DFT results

Formula & Symmetry & Theory & Result \\
\hline
Na4GaRh3S8 & R-3m & HSE06 & theoretical E_g 2.13 eV \\
Y4SiTe3 & #65 & HSE06 & theoretical energy gap including spin-orbit interaction 0.00 eV \\
SrNbF6 & #5 & r²SCAN shifted to the HSE06 gap & theoretical absorption onset energy minus bandgap 0.02 eV; lowest photon energy with direct absorption coefficient α_dir ≥ 10 μm⁻¹ 8.24 eV; absorption coefficient at 589 nm from direct transitions 0.00 per μm; ideal solar conversion efficiency of a 0.5 micron thick PV cell without phonon-assisted absorption 2.6 % \\
Sr6ScCr(BO3)6 & #148 & r²SCAN+U & magnitude of C_Q(Sc) 7.97 MHz; highest zero-field quadrupole resonance frequency of the Sc nuclei 1.71 MHz; electric field gradient V_zz at Cr 0.86 ×10²¹ V/m²; η_Q(Cr) 0.00; magnitude of C_Q(Cr) 3.12 MHz; highest zero-field quadrupole resonance frequency of the Cr nuclei 1.56 MHz \\
CaIrInGa & #12 & r²SCAN & electric field gradient V_zz at Ca -3.70 ×10²¹ V/m²; η_Q(Ca) 0.79; magnitude of C_Q(Ca) 3.65 MHz; highest zero-field quadrupole resonance frequency of the Ca nuclei 0.730 MHz; electric field gradient V_zz at In -8.65 ×10²¹ V/m²; η_Q(In) 0.78 \\
Ca3Ni2Ge8 & #65 & r²SCAN & perceptual lightness L* 80; a* 1; CIELAB b* 0.00; chroma in the CIE L*a*b* colour space 1 \\
HgCdBr3 & #12 & r²SCAN+rVV10 & volume per atom 29.2 Å3/atom \\
Cu3PdO6 & #10 & r²SCAN & ρλ product along the least favorable axis 72.5 ×10⁻¹⁶ Ω m²; spin polarisation of the current 2 % \\